First-principles data

- triclinic Al4GaN3As2 (#1): r2SCAN ΔH_mix relative to Al5N3As2 (C2) and Ga5N3As2 (C2) 17.22 meV/atom